First-principles data

## Ti2IrN (space group R-3m)
DFT-HSE06 results
density of electronic states g(E) within roughly 0.2 eV on either side of the Fermi level: 0.524 states/eV per atom
average electron speed at the Fermi level: 5.064 10⁵ m/s

## CaMgAsBr (space group P4/nmm)
DFT-PBEsol results
C13: 25.52 GPa
C33: 49.08 GPa
C44: 1.61 GPa
Poisson's ratio ν_H in the Hill approximation: 0.395

## Pd2Ni (space group I4/mmm), +2% uniaxial strain along [001]
SevenNet-l3i5 (machine-learned potential) results
remark: doubtful: it relaxed to a cell whose proportions differ from the given one's by over 8%
strain energy: 1.240 meV/atom
uniaxial tensile stress (negative in compression): 1.415 GPa

## Pt2PdSi (space group Fmmm)
MACE-MPA-0 (machine-learned potential) results
lowest zone-centre optic mode frequency (negative when imaginary): -74.40 cm-1

## Ga2AlPSb2 (space group Imm2)
DFT-PBEsol results
remark: without LO-TO splitting
highest Γ-point phonon frequency: 376 cm-1

## In5N2P2As (space group R3m), +2.4% biaxial strain in the (0001) plane
rev-vdW-DF2 results
density of electronic states g(E) within roughly 0.2 eV on either side of the Fermi level: 0.087 states/eV per atom

## CaC2-type BaO2
r2SCAN+D3(BJ) results
direction-averaged optical dielectric constant: 3.357
n_avg (long-wavelength limit, mean over directions): 1.832
birefringence n_∥ − n_⊥ relative to the optic axis: 0.069
observed: refractive index 1.775 (at 589 nm, middle principal value)

## Mg2SiTe2Se2 (space group Fmm2)
r2SCAN+D4 results
hole conductivity effective mass (directional harmonic mean): 0.802 m₀
max. Γ phonon freq. (computed cell): 414.3 cm-1
enthalpy of mixing ΔH_mix from the I-42m end members Mg2SiSe4 and Mg2SiTe4: 8.396 meV/atom

## Hf3TiS8 (space group C2/m)
PET-OMAD-S (machine-learned potential) results
lowest zone-centre optic mode frequency (negative when imaginary): 48.47 cm-1
direction-averaged lattice contribution to the thermal conductivity at 300 K: 2.649 W/(m K)
isotopically pure lattice thermal conductivity κ_pure at 300 K, averaged over x, y and z: 2.656 W/(m K)

## Heusler TiPd2Sn (space group Fm-3m)
PBEsol+D3(BJ)-ATM results
volume per atom: 15.8 Å^3/atom

## Ag3Au3Zn4 (space group C2/m)
DFT-HSE06 results
formation energy per atom: -0.17 eV/atom

## SbB3O6 (space group C2)
DFT-PBEsol results
CBM effective mass: 0.87 m₀